monoclinic HfO2, S–Sn complex (S_O–Sn_Hf), S = 1/2 center of charge +1 and roughly C1 symmetry, on the O site coordinated by 3 Hf at 2.08 Å on average | DD-PBE0 on HSE06 geometries (remark: this charge is never the stable one) | combined contribution of all hafnium atoms to the net spin magnetisation: 0.02 electrons | combined contribution of all oxygen atoms to the net spin magnetisation: 0.50 electrons | combined contribution of all sulfur atoms to the net spin magnetisation: 0.48 electrons | combined contribution of all tin atoms to the net spin magnetisation: 0.00 electrons